Within rev-vdW-DF2, the band of the O-H stretch of OH bonded to Si and Zr (one mode per cell) at the reacting site before the step Zr-O-H* + HfCl4 → Zr-O-HfCl3* + HCl (earlier: ZrCl4 binds at O-H and loses Cl as HCl, then H2O replaces the grafted group's Cl with OH, releasing HCl (three times)) on hydroxylated α-cristobalite SiO$_{2}$(101) (single silanols, 4.9 OH/nm²) (1.6 nm² surface cell) (remark: not checked against measurements) is found to have an IR intensity per cell with the field normal to the surface of 13 km/mol.